First-principles data

formula, space group, case, functional, remark, result
zincblende gallium monophosphide, #216, "Pd-for-Ga substitution, μ_tot(q = +1) = 2 μB, μ_tot(q = 0) = 3 μB", r2SCAN + one-dimensional multiphonon theory with HSE06 coupling, "the spin is unsure; from an extrapolated curve; such values missed their lab check badly, and real capture can be far faster", "direct non-radiative multiphonon capture cross-section for holes at 300 K, defect initially in charge state 0 3e-14 cm²"
cubic zinc monosulfide, -, "vacancy on the Zn sublattice, μ_tot(q = 0) = 0 μB, μ_tot(q = -1) = 1 μB", HISS + one-dimensional multiphonon theory with HSE06 coupling, "one charge is never the lowest (negative U); one vibration describes it poorly; from an extrapolated curve; other routes probably dominate; such values missed their lab check badly, and real capture can be far faster", "direct non-radiative multiphonon capture cross-section for holes at 300 K, defect initially in charge state -1 5.3e-21 cm²"
zincblende gallium monoarsenide, #216, "Mo-for-Ga substitution, μ_tot(q = 0) = 1 μB, μ_tot(q = -1) = 0 μB", HSE06 + one-dimensional multiphonon theory, "the spin is unsure; other routes probably dominate; depends on where the coupling is taken; such values missed their lab check badly, and real capture can be far faster", "electron capture cross section by direct multiphonon emission at 300 K for the defect in charge state 0 1.9e-20 cm²; electron capture cross section by direct multiphonon emission at 150 K for the defect in charge state 0 2.7e-20 cm²; electron capture cross section by direct multiphonon emission at 450 K for the defect in charge state 0 1.5e-20 cm²; C_n (300 K, direct multiphonon capture, defect charge q = 0 before capture) 9.2e-13 cm³/s; apparent activation energy for thermally activated electron capture, from σ_n(T) near 300 K, capture at charge 0 -0.01 eV"
4H-carborundum, -, "defect pair of a F interstitial and a Cl-for-C substitution, at a hexagonal (h) C lattice site, total spin moment 0 μB in the 0 charge state and 1 μB in the -1 charge state, a metastable rather than ground state in the 0 charge state", DD-r2SCAN + one-dimensional multiphonon theory with HSE06 coupling, "a lower electronic state was found; the carrier changes its orbital on the way; from an extrapolated curve; such values missed their lab check badly, and real capture can be far faster", electron capture cross section by direct multiphonon emission at 300 K for the defect in charge state 0 1.3e-15 cm²
ZnTe, F-43m, "vacancy of Zn, net spin 0 μB at charge 0 and 1 μB at charge -1", DD-r2SCAN + one-dimensional multiphonon theory with HSE06 coupling, "the spin is unsure; one vibration describes it poorly; other routes probably dominate; such values missed their lab check badly, and real capture can be far faster", electron capture cross section by direct multiphonon emission at 300 K for the defect in charge state 0 2.7e-20 cm²
alpha-gallium mononitride, -, "Ta interstitial, μ_tot(q = +5) = 0 μB, μ_tot(q = +4) = 1 μB", DD-r2SCAN + one-dimensional multiphonon theory with HSE06 coupling, "the same atoms are lower as another defect; an unsure charge correction; other routes probably dominate; the repulsion is overstated; such values missed their lab check badly, and real capture can be far faster", "direct non-radiative multiphonon capture cross-section for holes at 300 K, defect initially in charge state +4 7.5e-24 cm²"
beta-Si3N4, P63/m, "C on N's site next to a vacancy of N, on the N site with 3 Si neighbours at a mean 1.73 Å and the N site with 3 Si neighbours at a mean 1.74 Å, net spin 1 μB at charge +1 and 0 μB at charge 0, in a metastable form at charge +1", HSE06 + one-dimensional multiphonon theory, "one charge is never the lowest (negative U); one vibration describes it poorly; from an extrapolated curve; such values missed their lab check badly, and real capture can be far faster", "direct non-radiative multiphonon capture cross-section for holes at 300 K, defect initially in charge state 0 9.7e-15 cm²; direct non-radiative multiphonon capture cross-section for holes at 150 K, defect initially in charge state 0 1.4e-14 cm²; direct non-radiative multiphonon capture cross-section for holes at 450 K, defect initially in charge state 0 7.5e-15 cm²; direct multiphonon rate coefficient for hole capture at T = 300 K into the defect with initial charge q = 0 1.1e-07 cm³/s; E_a of the hole-capture cross-section σ_p(T) around 300 K (initial charge state q = 0) -0.02 eV"
α-aluminum(III) oxide, -, "Ag interstitial, μ_tot(q = +2) = 1 μB, μ_tot(q = +1) = 0 μB", HSE06 + one-dimensional multiphonon theory, "the same atoms are lower as another defect; from an extrapolated curve; other routes probably dominate; depends on where the coupling is taken; such values missed their lab check badly, and real capture can be far faster", "direct non-radiative multiphonon capture cross-section for holes at 300 K, defect initially in charge state +1 3.1e-22 cm²; direct non-radiative multiphonon capture cross-section for holes at 150 K, defect initially in charge state +1 3.6e-23 cm²; direct non-radiative multiphonon capture cross-section for holes at 450 K, defect initially in charge state +1 9.3e-22 cm²; direct multiphonon rate coefficient for hole capture at T = 300 K into the defect with initial charge q = +1 2.4e-15 cm³/s; E_a of the hole-capture cross-section σ_p(T) around 300 K (initial charge state q = +1) 0.07 eV"
wurtzite aluminium nitride, #186, "P-for-N substitution, μ_tot(q = +1) = 1 μB, μ_tot(q = 0) = 0 μB", HSE06 + one-dimensional multiphonon theory, "from an extrapolated curve; near or past the s-wave limit, so it only shows fast capture; depends on where the coupling is taken; such values missed their lab check badly, and real capture can be far faster", "direct non-radiative multiphonon capture cross-section for holes at 300 K, defect initially in charge state 0 2.3e-14 cm²; direct non-radiative multiphonon capture cross-section for holes at 150 K, defect initially in charge state 0 3.1e-14 cm²; direct non-radiative multiphonon capture cross-section for holes at 450 K, defect initially in charge state 0 2e-14 cm²; direct multiphonon rate coefficient for hole capture at T = 300 K into the defect with initial charge q = 0 2.2e-07 cm³/s; E_a of the hole-capture cross-section σ_p(T) around 300 K (initial charge state q = 0) -0.01 eV"
m-zirconium(IV) oxide, -, "C-for-O substitution, on O bonded to 4 Zr at 2.21 Å on average, magnetization 0 μB per cell at charge 0 and 1 μB per cell at charge -1, not the lowest-energy form at charge 0", r2SCAN + one-dimensional multiphonon theory with HSE06 coupling, "one charge is never the lowest (negative U); a lower electronic state was found; one vibration describes it poorly; from an extrapolated curve; such values missed their lab check badly, and real capture can be far faster", electron capture cross section by direct multiphonon emission at 300 K for the defect in charge state 0 5.4e-17 cm²
cubic boron nitride, -, "C-for-N substitution, μ_tot(q = +1) = 0 μB, μ_tot(q = 0) = 1 μB", DD-r2SCAN + one-dimensional multiphonon theory with HSE06 coupling, "near or past the s-wave limit, so it only shows fast capture; such values missed their lab check badly, and real capture can be far faster", "direct non-radiative multiphonon capture cross-section for holes at 300 K, defect initially in charge state 0 8.1e-14 cm²"
diamond cubic Si, Fd-3m, "Ge on Si's site next to interstitial N, net spin 1 μB at charge 0 and 0 μB at charge -1, in a metastable form at charge -1", r2SCAN + one-dimensional multiphonon theory with HSE06 coupling, "one charge would lose its carrier to a band; such values missed their lab check badly, and real capture can be far faster", electron capture cross section by direct multiphonon emission at 300 K for the defect in charge state 0 2.9e-15 cm²
β-gallium sesquioxide, -, "defect pair of a vacancy on the Ga sublattice and a Zr-for-Ga substitution, Ga sites with 4 O ligands, mean bond length 1.84 Å, and 4 O ligands, mean bond length 1.84 Å, net spin moment 1 μB when the charge is +1 and 2 μB when it is 0, metastable geometry at charge +1", HISS + one-dimensional multiphonon theory with HSE06 coupling, "it has rearranged away from the named sites; one charge is never the lowest (negative U); may be a broken-symmetry spin state; the host also self-traps holes; its two charges lie on unlike sites; from an extrapolated curve; such values missed their lab check badly, and real capture can be far faster", "direct non-radiative multiphonon capture cross-section for holes at 300 K, defect initially in charge state 0 3.3e-15 cm²"
wurtzite zinc monoxide, #186, "C-for-O substitution, μ_tot(q = 0) = 2 μB, μ_tot(q = -1) = 1 μB", r2SCAN + one-dimensional multiphonon theory with HSE06 coupling, "the carrier changes its orbital on the way; one charge would lose its carrier to a band; from an extrapolated curve; other routes probably dominate; such values missed their lab check badly, and real capture can be far faster", "direct non-radiative multiphonon capture cross-section for holes at 300 K, defect initially in charge state -1 1.6e-16 cm²"
A-type lanthanum sesquioxide, -, "C-for-La substitution, μ_tot(q = -4) = 1 μB, μ_tot(q = -5) = 0 μB", HISS + one-dimensional multiphonon theory with HSE06 coupling, "the same atoms are lower as another defect; an unsure charge correction; the repulsion is overstated; such values missed their lab check badly, and real capture can be far faster", electron capture cross section by direct multiphonon emission at 300 K for the defect in charge state -4 4e-19 cm²
HfZrO4, Pc, "interstitial N, net spin 1 μB at charge +2 and 0 μB at charge +1, in a metastable form at charge +1", DD-r2SCAN + one-dimensional multiphonon theory with HSE06 coupling, "the host also self-traps holes; from an extrapolated curve; such values missed their lab check badly, and real capture can be far faster", "direct non-radiative multiphonon capture cross-section for holes at 300 K, defect initially in charge state +1 2.9e-16 cm²"